Ir1 S6 V2 (P-1); r²SCAN+rVV10; elastic constant (C44): 33.8 GPa; elastic constant (C55): 45.5 GPa; elastic constant (C66): 22.1 GPa; elastic constant (C14): -9.0 GPa; elastic constant (C15): -0.7 GPa; elastic constant (C16): 0.1 GPa
Au2 In2 La1 (P4/nmm); DFT-r2SCAN; states at the Fermi level per eV per atom of its element (La 5d): 1.08; states at the Fermi level per eV per atom of its element (La 4f): 0.12; states at the Fermi level per eV per atom of its element (Au 5d): 0.11; states at the Fermi level per eV per atom of its element (In 5s): 0.043; states at the Fermi level per eV per atom of its element (In 5p): 0.52
PdAgAuBi (F-43m); DFT-r2SCAN; permittivity at 633 nm (ε1): 0.99; permittivity at 633 nm (ε2): 39
Sr5CaBr12 (C2/m); r²SCAN+rVV10 shifted to the HSE06 gap; onset of direct absorption at 1 per μm: 5.67 eV; computed onset above band gap: 0.15 eV; onset of direct absorption at 10 per μm: 6.40 eV; direct absorption at 589 nm: 0.00 per μm; efficiency of an ideal solar cell 0.5 μm thick by direct absorption: 0.0 %